r2SCAN+rVV10 gives the reaction N-SiH2(NMe2)* + NH3 → N-SiH2(NH2)* + HNMe2 (co-reactant's ligand exchange; following N-H* + SiH2(NMe2)2 → N-SiH2(NMe2)* + HNMe2; the grafted Si is bonded to one NH of the surface) on (0001) surface of β-Si3N4 covered with NH2 (6.0 nm⁻²) and NH (6.0 nm⁻²) (slab area 1.50 nm² per cell) a highest occupied level of the slab (after the step, with any gaseous product gone, relative to vacuum) of -4.30 eV, a lowest unoccupied level of the slab (after the step, with any gaseous product gone, relative to vacuum) of -0.53 eV and a change in the cell's outward dipole (after the step, with any gaseous product gone, from the surface before the step) of 0.07 e Å.